crystal, symmetry, case, theory, remark, ΔE_sub [eV]
anticotunnite magnesium silicide, -, "Ge_Si, 1 out of 16", HSE06, -, -0.4
PtNiCu2, "I4/mmm, #139", "Fe_Ni, 1 out of 8", PBEsol, -, -0.1
ZnIn2SnO6, "R3, #146", "Sb_Sn, 1 out of 7", rMS-RPBEl, doubtful: it includes the strain energy of another functional's geometry, 0.9
Y5S7, "C2/m, #12", "Se_S (site 2 of 4), 1 out of 21", PBEsol, -, 0.6
VSn2PtSe8, P2/m, "Bi substituting for Se (next to 1 Pt and 2 Sn), 1 in 16", r2SCAN+D3(BJ), -, 0.8
Ti2Nb4CN5, "P1, #1", "O_N (site 1 of 5), 1 out of 15", PBEsol, -, -1.5
MgPtPd2, "P4/mmm, #123", "Li_Pd, 1 out of 16", HSE06, -, -0.5
Mg4Pt2InAl, "P-6m2, #187", "Sn_In, 1 out of 4", TM, doubtful: it includes the strain energy of another functional's geometry, -0.4
Ti3O4, I4/mmm, "F substituting for O (4-fold site), 1 in 20", N12, doubtful: it includes the strain energy of another functional's geometry, 0.5
Pd13In3, "Amm2, #38", "Ga_In (next to 1 In and 11 Pd), 1 out of 6", r2SCAN, -, 0.0
In3P2Sb, Cm, "Sn substituting for In (site 1 of 6), 1 in 18", PBEsol, doubtful, 0.7
WAs2 (tungsten diarsenide), "C2/m, #12", "Te_As (6-fold site), 1 out of 24", OFR2, doubtful: it includes the strain energy of another functional's geometry, 1.4